Calculated properties

crystal, space group, case, functional, remark, result
a 4-atom Mn cluster on bare wurtzite ZnO(10-10), -, "lowest form found, unreacted with the surface", rev-vdW-DF2, the same calculation in r2SCAN+rVV10 missed its lab check; rests on an intact structure that is metastable against reacting with the surface, binding energy per atom relative to free atoms (positive = bound) 2.50 eV; splitting energy into 2-atom + 2-atom adsorbed clusters -0.29 eV
Sn_1 on Rh(110), -, -, PBEsol, the same calculation in r2SCAN+rVV10 missed its lab check on metal adatoms, adsorption energy relative to the free atom (negative = bound) -5.785 eV
amorphous In-Ga-Zn oxide (In:Ga:Zn = 2:3:1), -, "Ga atom (with a share of the trapped electrons; neighbours O at 1.83, 1.91 and 1.94 Å; nearest metal Ga at 2.43 Å; 2.36 Å from the defect) at an O vacancy holding one H (charge -1; as H on metal; the missing O was bonded to 2 In and 1 Ga; nearest metals In at 1.6 Å, Ga at 2.4 Å, In at 2.4 Å, Ga at 2.8 Å and Zn at 3.1 Å)", r2SCAN ΔSCF, "not checked against measurements; a learned potential made the glass; metals trap two of the electrons, and in HSE06 such forms are almost never as stable as charge +1; without the cell's charged background, about 0.2 eV higher per unit of positive charge", Ga 2p core-level binding energy shift relative to the Ga average in the defect-free film -0.31 eV
Zr atom dissolved interstitially in amorphous Ni50Ta50, -, "relaxed from the largest voids, mean over sites", r²SCAN, a learned potential made the glass, net Bader charge on Zr in the relaxed resting position 1.22 e; atomic volume of Zr at its relaxed site from Bader analysis 13.6 Å^3; magnetic moment on Zr at its relaxed site 0 Bohr magnetons; nearest-neighbor distance of Zr in the relaxed structure 2.52 angstrom
clean Ge(100)-p(2×2) with buckled dimers, -, "surface Ge atom (bonded to 3 Ge, and to O of the adsorbate; 0.7 Å below the adsorbate-free surface's top heavy atom) beside intact adsorbed H2O, coverage 0.78 per nm²", r2SCAN+rVV10, -, shortest Ge-Ge bond distance 2.46 angstrom; d_max(Ge–Ge) 2.55 angstrom; r(Ge_surf–O_ads) 2.21 angstrom
La atom dissolved interstitially in amorphous W36Si14N50, -, "relaxed from the largest voids, mean over sites", RPBE on r2SCAN geometries, the same calculation in r2SCAN missed its lab check; a learned potential made the glass; the glass settled further at some sites; single hops understate the barrier to diffusion, smallest single-jump activation barrier 2.47 eV; solution energy at the easiest hop's saddle against bulk La 0.30 eV
scission of the Si-N bond of Si(NHSiH3)2(NH2)-NHSiH3 (a Si3N4 model cluster) by HF2⁻ in aqueous solution, -, "3 further explicit waters, etchant at 1 mol/L, associative path", PBE0-D3(BJ)/SMD//B3LYP-D4, "this method missed its lab check; in ωB97M-V/SMD it lies below a neighboring minimum, so is no barrier from that side", "TS2 free energy vs. free reactants (2 H transfers, 25 °C) 41.7 kJ mol⁻¹"
low-density a-InGaZnO4 model with ρ = 5.24 g·cm⁻³, -, "O atom (bonded to 1 In, 1 Ga and 1 Zn; 3.37 Å from the defect) at interstitial H (charge -1; as a hydroxyl; nearest metals Zn at 2.5 Å, Zn at 2.6 Å, In at 2.8 Å, Ga at 2.9 Å and Zn at 3.1 Å)", LAK on r2SCAN geometries, "such values missed their lab check; a learned potential made the glass; the structure isn't a minimum in HSE06; metals trap two of the electrons, and in HSE06 such forms are almost never as stable as charge +1", ¹⁷O quadrupolar coupling constant C_Q -4.94 MHz
intermediate of the gas-phase ligand exchange Mo((CH3)3CN)2Cl2 + AlH3 → MoH((CH3)3CN)2Cl + AlH2Cl, -, "singlet, with both the old and the new bonds", ωB97X-D3(BJ), -, interatomic distance R(Mo-Cl) for the bond cleaved during the reaction 2.59 angstrom; bond order (Mayer) of the Mo–Cl bond broken on going from reactants to products 0.46; interatomic distance R(Al-H) for the bond cleaved during the reaction 1.72 angstrom; bond order (Mayer) of the Al–H bond broken on going from reactants to products 0.42; molybdenum–hydrogen distance for the bond that the reaction forms 1.81 angstrom; Mayer bond order (MBO) of the Mo–H bond created during the reaction 0.46
amorphous phase of In-Ga-Zn-O with 1:4:1 cation stoichiometry, -, "O atom (of a hydroxyl; neighbours Ga at 1.97 Å (which has 4 O), Ga at 1.97 Å (5 O); H at 0.983 Å; 0.98 Å from the defect) at interstitial H (charge +1; as a hydroxyl; nearest metals Ga at 2.4 Å, Ga at 2.4 Å, Ga at 2.7 Å, In at 3.1 Å and Ga at 3.1 Å)", r2SCAN with a full core hole, such values missed their lab check; a learned potential made the glass, O K-edge XAS onset shift vs. the same atom in the defect-free structure 1.96 eV; O K-edge absorption centroid shift relative to the same atom without the defect 0.94 eV
the gas-phase dissociation GeCl2(NMe2) → GeCl(NMe2) + Cl, -, -, CCSD(T)//ωB97X-D3(BJ), not checked against measurements, dissociation energy at 0 K 1.89 eV
"hydroxylated m-ZrO2(-111) surface with terminal OH, bridging OH and H2O coverages of 2.3, 2.3 and 2.3 nm⁻²", -, "surface O atom (bonded to H and Zr, and to Hf of the adsorbate; 0.1 Å below the adsorbate-free surface's top heavy atom; one of 2 alike) beside the adsorbed product of the step O-H* + Hf(NEtMe)4 → O-Hf(NEtMe)3* + HNEtMe, coverage 0.75 per nm²", PBEsol ΔSCF on r2SCAN+rVV10 geometries, "its lab check passed, but had no case like this; the product may have lower forms", "O 1s core-level binding energy (CLBE, from the surface's pre-adsorption vacuum level, aligned to one measured peak) 536.14 eV; O 1s core-level shift with respect to the substrate line 1.48 eV"
gallium nitride (GaN), -, "P–Ca complex (P_N–Ca_Ga), charge 0, spin 1/2, about C3v symmetry, nucleus: Ca with 4 N at 2.18 to 2.58 Å and 1 P at 2.61 Å, part of the defect, 2.61 Å from the atom with the most spin", HSE06, -, ⁴³Ca nuclear quadrupole coupling constant -7.43 MHz; quadrupolar asymmetry parameter ηQ 0.00; site spin magnetisation (Voronoi-cell integration) 0.086 electrons; atomic s spin population ρs (PAW sphere) 0.009 electrons; p contribution to the site's PAW-sphere spin magnetisation 0.010 electrons; atomic d spin population ρd (PAW sphere) 0.036 electrons
diffusion of the interstitial C along the coincidence interface of IrAl(110) with Ta-terminated WC-type TaN(0001), -, "matched at 9:16 surface cells, rotated by 5.9°, TaN strained by -0.4% and -4.2%", r²SCAN, this method missed its lab check; an idealized interface, point-defect segregation energy from bulk IrAl (negative if exothermic) -4.21 eV
amorphous InGaO_x (In/Ga = 3/1), -, "O atom (bonded to 4 In; 3.75 Å from the defect) at interstitial H (charge +1; as a hydroxyl; nearest metals In at 2.4 Å, In at 2.6 Å, Ga at 2.8 Å, In at 2.8 Å and In at 3.0 Å)", r²SCAN, "not checked against measurements; a learned potential made the glass; includes a lasting rearrangement of the glass; without the cell's charged background, about 0.2 eV higher per unit of positive charge; with the core hole its sign may differ", "initial-state O 1s binding energy relative to the average for oxygen in the defect-free film 0.10 eV; O 1s binding energy shift without final-state effects, relative to the same atom in the absence of the defect -0.06 eV"
"V_As near the In0.5Ga0.5P/GaAs(001) interface, with the In0.5Ga0.5P pseudomorphic", -, "2.1 Å into the GaAs from interface 1, at a site bonded to 4 Ga", HISS, one site in one model; a metastable level in HSE06; includes a wider rearrangement of the stack; the same calculation in HSE06 missed its lab check, "trap energy ET − EV for the -1/-2 transition, with respect to the GaAs valence band 1.44 eV"
surface reaction BH2OC(CH3)(CHC(CH3)(O))_ads → acac_ads + BH2_ads on Ir(100), -, acac: acetylacetonate, rev-vdW-DF2, "the barrier may be far too high, as the path may not begin at the reactant's lowest pose; a reactant or product has no intact minimum; further bonds break past the saddle", "TS B···O distance (bond cleavage) 2.09 angstrom; imaginary frequency of the transition state (magnitude, rigid slab) 308 cm⁻¹; q_Bader(ads) at the TS -0.35 e; zero-point energy contribution to the forward activation barrier -0.08 eV"
SiMe3Cl adsorbed on bare β-Si3N4(10-10), -, "coverage 0.76 per nm², intact", RPBE-D3//r2SCAN+rVV10, "not checked against measurements; at best metastable, as a reacted form is lower in r2SCAN+rVV10", Ead (negative values indicate attraction to the surface) -1.35 eV
beta-Ga2O3, C2/m, "F on O's site next to Fe on Ga's site, charge +1, spin 5/2, on the O site with 3 Ga at a mean 1.91 Å and the Ga site with 6 O at a mean 2.00 Å, about C1 symmetry, nucleus: Fe with 5 O at 1.93 to 2.10 Å and 1 F at 2.19 Å, part of the defect and with the most spin", PBEsol on HSE06 geometries, "transition-metal guests' couplings missed their lab check; the orbital term is left out, and may be large", isotropic component of the ⁵⁷Fe A tensor -15.2 MHz; ⁵⁷Fe dipolar hyperfine parameter A_dip (A∥ = A_iso + 2A_dip) 0.26 MHz
bulk GaP (F-43m) in which 3.12% of the phosphorus sites are occupied by silicon (impurity density 7.7×10²⁰ cm⁻³), -, "periodic array of neutral dopants, at the undoped r2SCAN lattice, no spin-orbit coupling", TASK on r2SCAN geometries, not checked against measurements, εv − εF 0.206 eV; EC − EF 2.439 eV
GaAlAs2 (space group P-4m2) in which Cd replaces 3.12% of the Ga atoms (3.4×10²⁰ cm⁻³), -, "ordered alloy, periodic array of neutral dopants, at the undoped r2SCAN lattice, no spin-orbit coupling", r²SCAN, the same calculation in HSE06 missed its lab check, calculated ΔEg on doping (host-like band edges) -0.039 eV
an O vacancy near the interface of amorphous Al2O3 on ZnO(11-20), -, "0.5 Å into the ZnO from interface 1, at a site bonded to 1 Al + 3 Zn", HSE06, one site in one model; this method missed its lab check; includes rebonding, mass-weighted distortion ΔQ (+2/0) 12.4 amu^½ Å
C_1 on clean InAs(110), -, -, r2SCAN+rVV10, "not checked against measurements; a lower site may have been missed; the adatom is metastable, as it's lower once it enters or rearranges the surface", adsorption energy relative to the free atom (negative = bound) -3.518 eV
BN, F-43m, "Si on B's site next to a vacancy of B, charge +1, spin 3/2, about Cs symmetry, nucleus: N with 3 B at 1.53 Å, with the most spin", r2SCAN on HSE06 geometries, in a test radical the isotropic part was over 25% off the all-electron value, isotropic part of the nitrogen-14 hyperfine tensor 22.2 MHz; axial part b of the ¹⁴N hyperfine interaction (A∥ = a_iso + 2b) 12.0 MHz